r2SCAN run on CuSn4 in Ccce finished: calculated density = 7.456 g/cm^3, average distance from each atom to its closest neighbor = 2.776 Å, a-axis length = 6.319 Å, unit-cell edge length b = 12.01 Å, lattice parameter c = 6.319 Å, mean nearest-neighbour (NN) distance of copper for a coordination number of 8 = 2.780 Å
LDA run on Fe2Ir3Zn in P4/mmm, (101) surface, 10.4 Å film finished: DOS within ~0.2 eV of EF = 1.075 states/eV per atom, spin polarization ratio near the Fermi energy = -2.82 %, largest local magnetic moment (spin contribution) = 2.896 Bohr magnetons
HSE06 run on ZrPd2O6 in P-31m, Ag dopant on a Pd site (AgPd), 1 in 6 (remark: doubtful) finished: calculated maximum gap around the Fermi energy = 0.519 eV
SevenNet-l3i5 (machine-learned potential) run on Ti3Pd3Ge2Si in P-62m finished: C44 = 62.05 GPa, Poisson's ratio (Hill) = 0.344, longitudinal wave velocity of the polycrystalline aggregate = 5.330 km/s, polycrystalline shear wave velocity = 2.599 km/s, elastic Debye temperature θD = 348.6 K
optB88-vdW run on Ti2Ir2In in P4/mbm finished: DOS within ~0.4 eV of EF = 0.679 states/eV per atom
vdW-DF3-opt2 run on ScNi2B2C in I4/mmm, (100)-oriented surface, 8.4 Å film (remark: doubtful: it includes the strain energy of another functional's geometry) finished: E_surf = 2.63 J/m2
PBEsol run on Ca3LaPd4 in P4/mmm, Y dopant on a La site (YLa), 1 in 4 finished: DOS within ~0.4 eV of EF = 0.381 states/eV per atom
r2SCAN+D3(BJ) run on TiPt4Se5Te5 in P3m1, S dopant on a Te site (STe) (site 2 of 5), 1 in 15 finished: a-axis length = 3.834 Å, lattice parameter c = 27.64 Å, ⟨dNN⟩ (dopant site, 3-fold coordination) = 2.419 Å, volume change per atom = -1.055 %
r2SCAN+D3(BJ) run on ScSbTe in I4/mmm finished: volume = 25.2 Å^3/atom
HSE06 run on Pd2Te3 in R-3, (11-20) surface, 10.6 Å film finished: DOS within ~0.2 eV of EF = 0.354 states/eV per atom
r2SCAN+D3(BJ) run on Mg5Sb in Cmmm, (100)-oriented surface, 4.4 Å film finished: vacuum work function = 3.88 eV
rMS-RPBEl run on Zr3Ta5C8 in Cm, neutral Ta-site vacancy (VTa) (site 4 of 5), 48-atom cell, from the pure elements (remark: doubtful: it includes the strain energy of another functional's geometry) finished: formation energy E_f = 5.75 eV
HSE06 run on Ti3Al7 in C2/m, (110)-oriented surface, 11.2 Å film finished: vacuum work function = 3.98 eV
PET-OMAD-S (machine-learned potential) run on NbMo2ReS8 in Pmm2, neutral antisite Nb on the Mo sublattice (NbMo) (site 1 of 2), 24-atom cell, from the pure elements (remark: doubtful: it includes the strain energy of another functional's geometry) finished: formation energy E_f = -1.66 eV
HISS run on CBiO3, neutral C-site vacancy (VC) in a sheet, 40-atom cell finished: calculated highest occupied to lowest unoccupied eigenvalue gap = 0.086 eV, total spin magnetic moment of the cell = 4 Bohr magnetons, largest local magnetic moment (spin contribution) = 0.806 Bohr magnetons
OFR2 run on Ta2W4PS9Se2 in P1, close pair (remark: doubtful: it includes the strain energy of another functional's geometry) finished: defect pairing energy (negative when pairing is favourable) = -0.743 eV